## ZrSrF$_6$ in No. 225
r2SCAN results
volumetric mass density: 2.79 g/cm3
energy relative to competing phases: 58 meV atom⁻¹
cohesion energy: 5.70 eV per atom

## VSeS in No. 156
r2SCAN results
E$_{form}$: -0.93 eV per atom

## Mn$_2$PbO$_3$ in No. 15
r²SCAN+U results
volume per atom: 17.4 Å^3/atom

## OsMn in No. 62
PBE results
volume per atom: 12.7 Å^3/atom

## Lu$_2$RbF$_7$ in No. 59
r²SCAN+rVV10 results
E$_{form}$: -4.12 eV per atom

## Sr$_4$As$_2$O in No. 139
AFQMC on cohesion (against r²SCAN) results
AFQMC correction to the cohesive energy: -0.12 eV per atom

## Bi$_2$CaTe$_4$ in No. 166
r²SCAN+rVV10 results
volume per atom: 34.9 Å^3/atom

## TiMnCsSe$_3$ in No. 63
r²SCAN+rVV10 results
E$_{form}$: -1.28 eV per atom